monoclinic HfO2 [P21/c], La on Hf's site next to a vacancy of O, in its lowest form at each charge / HSE06 (remark: the supercell may bias an open shell's anisotropy; not checked against measurements) / ΔE_f (q = 0) at a hydrostatic volume change ΔV/V_0 = -1.5% 147 meV / ΔE_f (q = 0) at a hydrostatic volume change ΔV/V_0 = +1.5% -161 meV / formation energy at -2% (001) biaxial strain relative to the unstrained crystal, q = 0 281 meV / formation energy at +2% (001) biaxial strain relative to the unstrained crystal, q = 0 -323 meV / change in defect formation energy at -1% strain under uniaxial stress along [100], charge state 0 39 meV / change in defect formation energy at +1% strain under uniaxial stress along [100], charge state 0 -49 meV
a-SiO2 (4.1 OH/nm²), band of the rock of CH3 bonded to C (mixed with the twist of CH2 bonded to C and Si; wag of CH2 bonded to C and Si; the higher in wavenumber of 2 such; one mode per cell) at the reacting site before the step O-H* + O-Si(nPr)Cl2* → (O)2Si(nPr)Cl* + HCl (earlier: Si(nPr)Cl3 binds at O-H and loses Cl as HCl), 1.5 nm² cell / PBEsol (remark: not checked against measurements; one small patch, and a learned potential made the glass; rough, from few k-points) / in-plane infrared intensity I_x + I_y per cell 3.7 km/mol
non-polar orthorhombic (Pbcn) Hf0.5Zr0.5O2 with Mg on 3.12% of the cation sites and Ta on 6.25% of the cation sites, stress-free, one quasi-random Zr15Hf14Ta2MgO64 cell / PBEsol (remark: not checked against measurements) / E − E_Pca2_1 70.0 meV per formula unit
unmodified rhenium (0001), ordered monolayer of the thiol C18H38S (R-SH → RS* + ½ H2, R = octadecyl) / rev-vdW-DF2 (remark: this kind of calculation missed its lab check) / surface density that minimises the energy per adsorbed molecule (3.81, 4.36 and 5.08 compared) 4.36 molecules/nm²
aqueous species Ce(H2P2O7)(H2O)7⁺, capped square antiprismatic, doublet, ligand bound by 2 phosphoryl O, protonated at phosphoryl O ×2; ligand, in any protonation state: pyrophosphate / ωB97M-V/SMD//B3LYP-D4 with no outer waters / energy of the highest occupied molecular orbital -8.965 eV / energy of the lowest unoccupied molecular orbital (which may be diffuse) 0.308 eV / continuum solvation energy -514.5 kJ mol⁻¹ / μ about the COM 26.85 D
La,Cl-codoped monoclinic ZrO2 (P21/c) with La on 6.25% of cation sites and Cl on 3.12% of anion sites, stress-free, one quasi-random Zr30La2O62Cl2 cell / LDA (remark: not checked against measurements) / calculated bandgap (counting any defect levels) 3.57 eV
hexagonal La2O3 [No. 164], C substitutional on La, net spin 1 μB at charge -2 and 2 μB at charge -3, in a metastable form at charge -3 / HSE06 (remark: it has rearranged away from the named sites; one charge is never the lowest (negative U); the same atoms are lower as another defect; such barriers missed their lab check, and real ones can be far lower) / ΔE_b for electron capture, q = -2 (classical, from potential energy curves along the configuration coordinate) 0.10 eV
oxygen vacancy (V_O) in the vicinity of the GeO2/Ge(001) interface, 2.1 Å into the amorphous GeO2 from interface 1, total charge 0, reaction: Ge-Ge + HF → Ge-F + H-Ge / HSE06 + transition-state theory with a kT/h prefactor (remark: one path at one site in one model; not checked against measurements) / log10 of the ZPE-corrected reverse rate constant in s⁻¹ at 125 °C -6.0 / log10 of the ZPE-corrected reverse rate constant in s⁻¹ at 400 °C 2.0
gas-phase dissociation PCl2(hmds)⁻ → PCl2 + hmds⁻, hmds: bis(trimethylsilyl)amido / ωB97M-V//ωB97X-D3(BJ) (remark: not checked against measurements) / energy change on dissociation at 0 K 2.21 eV
α-Ga2O3 (R-3c) doped with Ge on 1.56% of the Ga sites (6.5×10²⁰ cm⁻³), periodic array of neutral dopants, at the undoped r2SCAN lattice, no spin-orbit coupling / LAK on r2SCAN geometries (remark: the same calculation in HSE06 missed its lab check) / calculated Δ(E_C − E_V) on doping for the host-like band edges -0.055 eV
non-crystalline InGaZnO4, H atom (neighbours Zn at 1.78 Å (which has 3 O), In at 1.92 Å (5 O); nearest O at 2.59 and 2.71 Å) at an O vacancy holding one H (charge 0; as H on metal; the missing O was bonded to 1 In, 1 Ga and 2 Zn; nearest metals Ga at 2.0 Å, Zn at 2.2 Å, In at 2.3 Å, Zn at 2.4 Å and In at 3.5 Å) / r2SCAN (remark: a learned potential made the glass; it may ionize in a larger cell; this form is never the stable one in HSE06) / s-orbital spin population in the atom's PAW sphere 0.017 electrons
1T-HfS2 [No. 164], Re substitutional on Hf / HSE06 / E_ZPL (hole capture, initial charge -1) 1.56 eV / structural relaxation energy after a defect of charge -1 captures a hole 0.38 eV / average phonon energy for hole capture in charge state -1 27 meV / lower limit on the Huang–Rhys factor for hole capture by a center of charge -1 14.4 / classical energy barrier for hole capture by multiphonon emission at charge -1 0.91 eV / PL band maximum ħω_max for radiative capture of a VBM hole in charge state -1 1.18 eV
amorphous In-Zn oxide (In:Zn = 2:1), O atom (bonded to 3 In; 3.89 Å from the defect) at an O vacancy holding one H (charge +1; as H on metal; the missing O was bonded to 3 In; nearest metals In at 2.0 Å, In at 2.3 Å, In at 3.4 Å, In at 3.6 Å and In at 3.8 Å) / HSE06 on r2SCAN geometries (remark: such values missed their lab check; a learned potential made the glass) / ¹⁷O quadrupolar coupling constant C_Q 3.42 MHz
bismuth-doped Si3Ge (P-4m2) containing 3.8×10²⁰ cm⁻³ of substitutional Bi_Si (1.04% of that sublattice), ordered alloy, periodic array of neutral dopants, site beside 2 Si and 2 Ge, at the undoped r2SCAN lattice, site symmetry mm2, no spin-orbit coupling / LAK on r2SCAN geometries (remark: not checked against measurements; another form is close in energy, and other methods may prefer it) / free electrons per dopant 1
Pt [No. 225], yttrium on a platinum site at a coherent twin boundary (CTB) on (111) / PBEsol on r2SCAN geometries (remark: not checked against measurements) / E_seg at the site nearest the fault plane, negative for binding -0.089 eV / segregation energy at the lowest-energy site near the fault (negative = bound) -0.167 eV
zinc-blende CdTe [F-43m], Pd on Cd's site, net spin 3 μB at charge +1 and 2 μB at charge 0 / HSE06 (remark: such values missed their lab check) / lattice relaxation energy in charge state +1, starting from the relaxed structure of charge state 0 0.18 eV / S_HR in charge state +1, from the geometry of charge state 0 22 / energy of the effective phonon mode at charge +1, 1D configuration coordinate for the +1/0 transition 7 meV / lattice relaxation energy in charge state 0, starting from the relaxed structure of charge state +1 0.21 eV / S_HR in charge state 0, from the geometry of charge state +1 24 / energy of the effective phonon mode at charge 0, 1D configuration coordinate for the +1/0 transition 8 meV
gas-phase oxidative addition IrCp + NH3 → IrH(NH2)Cp / transition-state theory with Eckart tunneling on CCSD(T)//ωB97X-D3(BJ) (remark: the same calculation in ωB97M-V missed its lab check on rates; in ωB97M-V at 300 °C it's limited by collisions, so only an upper bound; needs a change of spin, so may be far slower; overstated, as the saddle lies below the reactants; may be far slower at low pressure; strong spin-orbit coupling is left out; its basis overbinds saddles with such heavy atoms, so the barrier is probably too low) / common logarithm of the limiting high-pressure second-order rate constant in cm³/(molecule·s) at 100 °C via the triplet pathway -9.3 / common logarithm of the limiting high-pressure second-order rate constant in cm³/(molecule·s) at 200 °C via the triplet pathway -9.2 / common logarithm of the limiting high-pressure second-order rate constant in cm³/(molecule·s) at 300 °C via the triplet pathway -9.2 / common logarithm of the limiting high-pressure second-order rate constant in cm³/(molecule·s) at 400 °C via the triplet pathway -9.1
HfZrO4 [No. 7], Mn substitutional on Hf, polar orthorhombic phase, Hf and Zr in alternate (001) planes, charge -2, spin 5/2, about C1 symmetry, nucleus: O with 1 Hf at 2.08 Å, 2 Zr at 2.11 to 2.20 Å and 1 Mn at 2.34 Å, 2.34 Å from the atom with the most spin / HSE06 / ¹⁷O Fermi contact term -5.88 MHz / ¹⁷O anisotropic HFCC A_aniso (A∥ = A_iso + 2A_aniso) -1.21 MHz / ¹⁷O nuclear quadrupole coupling e²Qq/h 1.40 MHz / quadrupolar asymmetry parameter η_Q 0.78 / local spin population from Voronoi analysis 0.034 electrons / s-orbital spin population in the atom's PAW sphere 0.003 electrons
beta-Ga2O3 [No. 12], Ir substitutional on Ga, in its lowest form at each charge / HSE06 (remark: not checked against measurements) / relaxation volume at charge +2, Fermi level at the top of the valence band 3.1 Å3 / trace of the relaxation volume tensor for q = +2, E_F at the CBM 17.9 Å3
Pr-doped orthorhombic Pbcn HfO2 with 6.25% of cation sites doped and charge-compensating O vacancies on 1.56% of O sites, stress-free, one quasi-random Hf30Pr2O63 cell / r2SCAN (remark: not checked against measurements) / smallest of the three pseudocubic lattice parameters 4.960 Å / pseudocubic lattice parameter b_pc, with a_pc ≤ b_pc ≤ c_pc 5.239 Å / longest edge of the pseudocubic cell 5.713 Å
amorphous indium gallium zinc oxide with an atomic ratio of In:Ga:Zn = 1:4:1, O atom (bonded to 3 Ga; 2.85 Å from the defect) at interstitial H (charge +1; as a hydroxyl; nearest metals Ga at 2.5 Å, Ga at 2.6 Å, Ga at 2.6 Å, Ga at 3.1 Å and Ga at 3.2 Å) / r2SCAN (remark: not checked against measurements; a learned potential made the glass; without the cell's charged background, about 0.2 eV higher per unit of positive charge; with the core hole its sign may differ) / O 1s XPS binding energy shift (initial-state approximation) referenced to the mean of all O sites in the defect-free film 0.10 eV / initial-state O 1s core-level binding energy shift relative to the same atom in the defect-free structure 0.02 eV
acid dissociation [Mn(C6H5O2)(H2O)4]⁺ ⇌ [Mn(C6H4O2)(H2O)4] + H⁺ in water, ligand, in any protonation state: catecholate / r2SCAN-D4/SMD//B3LYP-D4 with no outer waters and a literature proton hydration energy (remark: the same calculation in ωB97M-V/SMD missed its lab check; the method's mean absolute error on like measurements is 4.0 log units) / −log₁₀ K_a (T = 25 °C) 7.8
H-covered Ge(001)-2×1, reaction SnH4(g) + H* → SnH3* + H2(g) (exchange with a surface group; the two bonds swap partners) at a surface Ge atom, 2.56 nm² cell / transition-state theory on HSE06-D3(BJ)//r2SCAN+rVV10 with a ωB97M-V cluster correction (remark: not checked against measurements) / log10 of the rate in s⁻¹ per unoccupied site for gas-phase reactant at 1 Torr crossing the barrier at 300 °C -12.8 / log10 of the rate in s⁻¹ per unoccupied site for gas-phase reactant at 1 Torr crossing the barrier at 400 °C -10.4 / log10 of the rate in s⁻¹ per unoccupied site for gas-phase reactant at 1 Torr crossing the barrier at 500 °C -8.7 / log10 of the rate coefficient in s⁻¹ for crossing the barrier out of the adsorbed state at 300 °C -5.9 / log10 of the rate coefficient in s⁻¹ for crossing the barrier out of the adsorbed state at 400 °C -3.3 / log10 of the rate coefficient in s⁻¹ for crossing the barrier out of the adsorbed state at 500 °C -1.3
wurtzite GaN [P63mc], Li on Ga's site next to a vacancy of N, charge +1, atom: Ga with 3 N at 1.86 to 1.88 Å, 2.3 Å from the defect / HSE06 ΔSCF on r2SCAN geometries (remark: such values missed their lab check, which had only other elements) / change in gallium 2p binding energy from its perfect-crystal value 1.47 eV